Simulation summary

According to vdW-DF2, YInAlN₃ (space group C2/m) has a CBM effective mass of 0.13 m₀.